| Compound | Space group | Case | Functional | Result | expt. |
|---|---|---|---|---|---|
| Rh2CoGe (rhodium cobalt germanide) | I4/mmm, #139 | - | DFT-r2SCAN | density 10.62 g/cm³; energy above competing phases 56 meV/atom; cohesive energy 5.17 eV/atom; states at Fermi level 0.34 per eV per atom | - |
| AgAuS2 (silver gold sulfide) | P42/mmc, #131 | - | DFT-HSE06 | magnetic moment 0.00 μB per atom | - |
| LaCu2O4 (lanthanum copper oxide) | I41/a, #88 | - | DFT-PBE | magnetic moment 0.00 μB per atom | - |
| SiH2Cl2 | Cmcm | - | DFT-HSE06 | theoretical band gap 6.84 eV | - |
| Gd2O2Te | I4/mmm, #139 | - | r2SCAN+rVV10 | density 8.07 g/cm³; energy above competing phases -161 meV/atom; cohesive energy 6.60 eV/atom | - |
| AgSnSe2 (silver tin selenide) | R-3m, #166 | - | HSEsol | volume 22.1 Å³ per atom | - |
| KMg2AlTe4 (potassium magnesium aluminum telluride) | I-42m, #121 | - | r2SCAN+rVV10 | formation energy -0.91 eV per atom | - |
| Li2MgMn3N3 (lithium magnesium manganese nitride) | P21/m, #11 | - | DFT-r2SCAN | theoretical band gap 0.15 eV | - |
| VOF | P21/c, #14 | - | r2SCAN+rVV10 | density 4.77 g/cm³; energy above competing phases 32 meV/atom; cohesive energy 5.86 eV/atom | VOF (rutile, P42/mnm): density 4.46 g/cm³ (directly observed density) |
| SrLaTcN4 (strontium lanthanum technetium nitride) | P21, #4 | - | DFT-HSE06 | theoretical least direct gap 3.01 eV | - |
| ZrVF6 (zirconium vanadium fluoride) | Fm-3m, #225 | - | harmonic phonons (r2SCAN+U, with PBE+U's Born charges) | lowest optical phonon at Γ (negative if imaginary) by r2SCAN+U 3 cm⁻¹; highest phonon at Γ without the LO shift by r2SCAN+U 632 cm⁻¹; lowest phonon among the waves that double the cell (negative if imaginary) by r2SCAN+U 7 cm⁻¹; most imaginary phonon (negative, or 0 if there is none) by r2SCAN+U 0 cm⁻¹; top of the phonon spectrum by r2SCAN+U 645 cm⁻¹; mean phonon frequency by r2SCAN+U 274 cm⁻¹ | - |
| Na4Bi2HgO8 | P2 | - | DFT-r2SCAN | formation energy -1.26 eV per atom | - |
| La2Au2In intermetallic | P4/mbm, #127 | - | DFT-r2SCAN | formation energy -0.90 eV per atom | - |
| Rb2CuP3S9 | P-1, #2 | - | HSEsol | theoretical least direct gap 3.28 eV; density 2.45 g/cm³; energy above competing phases -20 meV/atom | - |
| Yb2InSi2 (ytterbium indium silicide) | P4/mbm, #127 | - | DFT-r2SCAN | formation energy -0.64 eV per atom | - |
| Cs4Rb2Np2O9 | Cmmm | - | DFT-r2SCAN | magnetic moment 0.00 μB per atom | - |
| BiMoI4Br2 | C2 | temperature: 300 | PET-OMat, anharmonic (SCPH), static frequency at 300 K, on a structure that the potential relaxed and DFT didn't | static frequency of the lowest optical mode at Γ at 300 K by SCPH in a learned potential 17 cm⁻¹ | - |
| RbCaF3 (rubidium calcium fluoride) | Pm-3m, #221 | - | DFT-r2SCAN | density 3.44 g/cm³; energy above competing phases -16 meV/atom; cohesive energy 4.81 eV/atom | density 3.429 g/cm³ (cubic perovskite, 298 K, X-ray density) |
| KB3H8 | Cmcm, #63 | - | DFT-r2SCAN | theoretical band gap 6.22 eV | - |
| LiInSe2 (lithium indium selenide) | Ibam, #72 | - | DFT-HSE06 | theoretical band gap 2.50 eV | LiInSe2 (Pna21): band gap 2.85 eV |
| Fe7O8 (iron oxide) | P-1, #2 | - | r2SCAN+U | theoretical band gap 0.80 eV | - |
| testibiopalladite (PdSbTe) | - | - | DFT-r2SCAN | magnetic moment 0.00 μB per atom | - |
| PbCdTi2O6 (lead cadmium titanium oxide) | P-3, #147 | - | DFT-r2SCAN | magnetic moment 0.00 μB per atom | - |
| Na2Ca3Sb4 (sodium calcium antimonide) | P21/c, #14 | - | DFT-PBEsol | formation energy -0.74 eV per atom | - |